Calculated properties

[r2SCAN] Sr2Ca4GeO8 (space group I4/mmm, no. 139): mean electron effective mass = 0.41 electron masses
[OFR2] TiSi3C4 (space group R3m): mean electron effective mass = 0.87 electron masses
[HSE06+D3(BJ)] BiSb3Se6 (space group Pm, no. 6) (remark: doubtful: the gap is so narrow that the bands may be inverted): mean electron effective mass = 0.12 electron masses
[r2SCAN] AlRhF6 (space group R-3): mean electron effective mass = 4.65 electron masses
[PBEsol] Zn3SiGe2P6 (space group C2, no. 5): mean electron effective mass = 0.18 electron masses
[r2SCAN] Ca2ThTeS3 (space group Amm2, no. 38): mean electron effective mass = 0.54 electron masses
[mBEEF] ScIn2YN4 (space group R3m, no. 160): mean electron effective mass = 0.44 electron masses
[TASK] BaSrGe (space group F-43m, no. 216): mean electron effective mass = 0.91 electron masses
[r2SCAN] Ba3OTe2 (space group P-3m1, no. 164): mean electron effective mass = 0.42 electron masses
[PBEsol] BaCdBiH (space group P3m1, no. 156): mean electron effective mass = 0.07 electron masses
[r2SCAN] CdZn3S2Te2 (space group R3m, no. 160) (remark: doubtful: the gap is so narrow that the bands may be inverted): mean electron effective mass = 0.12 electron masses
[r²SCAN+D3(BJ)-ATM] CsZnI3 (space group Cmc2_1, no. 36): mean electron effective mass = 0.38 electron masses
[r²SCAN+D3(BJ)] Na2BaSnO4 (space group I-42m, no. 121): mean electron effective mass = 0.41 electron masses
[HSE06] Mg7S3SeTe3 (space group R3m, no. 160): mean electron effective mass = 0.25 electron masses
[HSE06] Ba2SnS3 (space group C2/c, no. 15): mean electron effective mass = 0.70 electron masses
[MGGAC] AgAl3As2Te2 (space group P-4m2): mean electron effective mass = 0.41 electron masses
[r2SCAN] AgZn2AlSeS3 (space group Cm, no. 8): mean electron effective mass = 0.20 electron masses
[LDA (VWN)] ScInN2 (space group R-3m, no. 166): mean electron effective mass = 0.70 electron masses
[PBEsol] Sr2GaNbO6 (space group I4/m) (remark: doubtful): mean electron effective mass = 1.55 electron masses
[MS0] Mg2Zn2Se3Te (space group Cm, no. 8): mean electron effective mass = 0.45 electron masses
[PBEsol+U] MgBeZn4S6 (space group P3m1) (remark: doubtful): mean electron effective mass = 0.22 electron masses
[HSE06] MgZrIrAl (space group F-43m, no. 216): mean electron effective mass = 1.14 electron masses
[r²SCAN+rVV10] PbBi2S4 (space group R-3m, no. 166): mean electron effective mass = 0.24 electron masses
[PBEsol] BaCuAgSnS3Se (space group P1, no. 1): mean electron effective mass = 0.31 electron masses